DFT results

With PBE, we obtain for NaLiTa2O6 (space group R3, No. 146) (remark: doubtful: it includes the strain energy of another functional's geometry) a heat of formation of -2.66 eV atom⁻¹.

Calculations on Tl2VCS (space group P-6m2, No. 187) with PBEsol yield a mean density of states in a window of roughly ±0.2 eV centred on EF of 0.587 states/eV per atom, a near-EF spin polarization of 62.66 % and a highest spin moment of any atom of 0.695 μB.

With PBEsol, we obtain for osbornite (titanium mononitride) a bulk modulus K of 302 GPa. In the lab, it shows a bulk modulus of 325 GPa (cubic).

Calculations on a (11-20) slab of O3-sodium cobalt oxide (space group R-3m, No. 166) (8.7 Å thick film) with PBE+U (remark: doubtful: it includes the strain energy of another functional's geometry) yield a surface energy σ of 1.79 J/m^2.

With PBEsol, we obtain for a sheet of Bi2Sb4Se6Te3 a valence band maximum below the vacuum level of 5.44 eV.

Calculations on the (11-20) surface of GaAlAs2 (space group P3m1) (10.0 Å film) with HSEsol yield a valence band maximum below the vacuum level of 5.75 eV.

With PBE, we obtain for a (110) slab of TiNiCuZn (space group P4mm, No. 99) (4.3 Å thick film) a surface energy σ of 1.34 J/m^2.

With HSE06@PBE, we obtain for the (111) surface of Cs2GeCl6 (space group Fm-3m) (17.1 Å film) a calculated Eg of 3.49 eV.